Computed values

clean Si₀.₇₅Ge₀.₂₅(001)-(2×1) strained to Si (−1.0%), reaction Si2H6(g) → Si2H5* + H* (dissociative adsorption) at the two atoms of one dimer (bare Ge and bare Ge), A = 2.36 nm² per surface cell by transition-state theory on RPBE//r2SCAN+rVV10 (remark: r2SCAN+rVV10 missed its lab check on barriers; one random arrangement of the alloy) -> log10 r (r in s⁻¹ per free site), from the gas phase at 1 Torr and 400 °C -5.3, log10 r (r in s⁻¹ per free site), from the gas phase at 1 Torr and 600 °C -3.8, log10 r (r in s⁻¹ per free site), from the gas phase at 1 Torr and 800 °C -2.8, log10 r (r in s⁻¹ per free site), from the gas phase at 1 Torr and 1000 °C -2.0
amorphous SiO₂ with 4.1 OH/nm², band of the antisymmetric Si-O stretch of O bonded to two Si (one mode per cell) at the reacting site before the step O-SiHCl2* + H2O → O-SiHCl(OH)* + HCl (earlier: SiHCl3 binds at O-H and loses Cl as HCl), in-plane cell area of 1.5 nm² by DFT-PBEsol (remark: not checked against measurements; one small patch, and a learned potential made the glass) -> IR intensity per cell with the field normal to the surface 250 km/mol
CH₃OH* dissociation into CH₃* and OH* on F-precovered Mo(110) (10.7 F/nm²), in-plane cell area 1.12 nm² by rev-vdW-DF2 (remark: this method missed its lab check on clean surfaces' barriers; the layer has a lower arrangement that the search missed; counts from the reactant's rearranged layer; the top may be too high, as its layer is in a higher form than the reactant's) -> ETS − E(separately adsorbed products) 2.61 eV, transition-state energy relative to that on the clean surface, both referenced to the gas phase 0.03 eV
V_O+NH near the interface of amorphous HfO₂ on amorphous In₂O₃, within non-crystalline In₂O₃, 2.4 Å from interface no. 1 by TASK (remark: one site in one model; a metastable level in HSE06; the glass itself may hold the carrier; the passivant doesn't stay bonded at the defect; the same calculation in HSE06 missed its lab check) -> Fermi level above the amorphous In₂O₃ VBM at which charge states +1 and 0 have equal formation energy 0.77 eV